DFT results

We ran DFT-r2SCAN on La2Ni4ZnGe3 (P-4m2) and found that its DOS at the Fermi level is 0.60 per eV per atom.

We ran DFT-r2SCAN on In9Pd2Ca3 (No. 71) and found that its DOS at the Fermi level is 0.28 per eV per atom.

We ran DFT-r2SCAN on Ti4CAs2N (No. 164) and found that its DOS at the Fermi level is 0.50 per eV per atom.

We ran DFT-r2SCAN on SnRhFeTi (No. 216) and found that its DOS at the Fermi level is 0.34 per eV per atom.

We ran DFT-r2SCAN on Ni3GeAs (No. 59) and found that its DOS at the Fermi level is 0.51 per eV per atom.

We ran DFT-r2SCAN on Rh3Ca4C5 (No. 12) and found that its DOS at the Fermi level is 0.29 per eV per atom.

When IrTi6As2 (No. 189) is calculated with DFT-r2SCAN, the DOS at the Fermi level is 0.67 per eV per atom.

When MgVRuRh (F-43m) is calculated with DFT-r2SCAN, the DOS at the Fermi level is 0.075 per eV per atom.

When Co6MgP4 (No. 187) is calculated with DFT-r2SCAN, the DOS at the Fermi level is 0.40 per eV per atom.

We ran DFT-r2SCAN on ruthenium dioxide (No. 14) and found that its DOS at the Fermi level is 0.24 per eV per atom.

When TlMn3C4O12 (No. 155) is calculated with r2SCAN+U, the DOS at the Fermi level is 0.048 per eV per atom.

When In3CoLa3Ge2 (No. 189) is calculated with DFT-r2SCAN, the DOS at the Fermi level is 0.32 per eV per atom.